- Cr2SeTe (Amm2, orthorhombic): MACE-MPA-0 (machine-learned potential) heat of formation -0.1 eV/atom
- SiGeO4 (P-421m, tetragonal): SevenNet-0 (machine-learned potential) heat of formation -2.1 eV/atom
- Cu6CTe (P-6m2, hexagonal): DFT (PBE) heat of formation 0.6 eV/atom
- β-tridymite SiO2 (P63/mmc, hexagonal): DFT (r2SCAN) (remark: doubtful: it includes the strain energy of another functional's geometry) heat of formation -2.9 eV/atom [experiment: SiO2 (phase not stated): formation enthalpy = -910.7 kJ/mol (298 K)]
- cubic Laves phase LuAl2 (Fd-3m, cubic): DFT (PBE) heat of formation -0.5 eV/atom
- ReSSe (R3m, rhombohedral): revTPSS (remark: doubtful: it includes the strain energy of another functional's geometry) heat of formation -0.2 eV/atom
- B2 PtAl: PET-OMat-S (machine-learned potential) heat of formation -0.9 eV/atom [experiment: PtAl (P213): formation enthalpy = -47.95 kcal/mol (298 K)]
- NbW2GeSi5 (Cm): SCAN (remark: doubtful: it includes the strain energy of another functional's geometry) heat of formation -0.3 eV/atom
- ZnIn2Se4 (Aem2, orthorhombic): DFT (PBEsol) heat of formation -0.6 eV/atom
- Cd6Se5Te (R3, rhombohedral): PET-OMAD-S (machine-learned potential) heat of formation -0.5 eV/atom
- Pb2SSe (Imma, orthorhombic): DFT (PBE) heat of formation -0.6 eV/atom
- W3Fe (R-3m, rhombohedral): vdW-DF-C09 (remark: doubtful: it includes the strain energy of another functional's geometry) heat of formation 0.1 eV/atom
- InAlN2 (P3m1): DFT (PBEsol) heat of formation -0.7 eV/atom
- GaAs (P63/mmc): LAK heat of formation 0.1 eV/atom [experiment: GaAs (F-43m): formation enthalpy = -71 kJ/mol]
- PtNiGeSi (Pm, monoclinic): DFT (PBE) heat of formation -0.5 eV/atom
- TiMoN2 (P-3m1, trigonal): MACE-MPA-0 (machine-learned potential) heat of formation -1.0 eV/atom
- Ag2PbGeO4 (Ama2, orthorhombic): DFT (r2SCAN) heat of formation -1.1 eV/atom
- AuAgIn (F-43m): RPBE heat of formation -0.1 eV/atom
- WAg (R-3m, rhombohedral): SCAN (remark: doubtful: it includes the strain energy of another functional's geometry) heat of formation 0.7 eV/atom
- Ti6ZnSn (P-6m2): PET-OMAD-S (machine-learned potential) heat of formation -0.2 eV/atom
- Bi2Se (P-3m1, trigonal): vdW-DF-cx heat of formation -0.2 eV/atom
- Y2AlN3 (C2/m, monoclinic): PET-OMat-S (machine-learned potential) heat of formation -1.3 eV/atom
- NaLaVO4 (I4mm, tetragonal), spins ferromagnetic: revPBE heat of formation -2.5 eV/atom
- Al2PCl (P-6m2): rev-vdW-DF2 heat of formation -0.3 eV/atom